Formula & Case & Theory & Remark & Isotropic ¹⁹⁵Pt hyperfine coupling a [MHz] \\
\hline
Si & defect pair of a substitutional Pt impurity and O in an interstitial position, charge -1, spin 1/2, about Cs symmetry, nucleus: Pt with 4 Si at 2.29 to 2.34 Å, part of the defect and with the most spin & r²SCAN on HSE06 geometries & transition-metal guests' couplings missed their lab check; sensitive to the k-mesh; much of the isotropic part may be the PAW potential's error; rough, as it's sensitive to the k-mesh; the orbital term is left out, and may be large; in a test radical the isotropic part was over 25% off the all-electron value & -469 \\